* (101)-oriented α-cristobalite SiO<sub>2</sub> with a single-silanol surface concentration of 4.9 × 10¹⁴ cm⁻², C atom (in C6H13O3V; bonded to H, O and 2 C) of the adsorbed product of the step O-VO(OiPr)2* + H → O-VO(OiPr)(OCMe2)* + H2 (earlier: VO(OiPr)3 binds at O-H and loses OiPr as iPrOH), adsorbed at a surface density of 0.61 × 10¹⁴ per cm²: r2SCAN+rVV10 (remark: the product may have lower forms) bond length C-H 1.10 Å, bond length C-O 1.43 Å, bond length C-C 1.52 Å, height above the adsorbate-free surface's top heavy atom 2.0 Å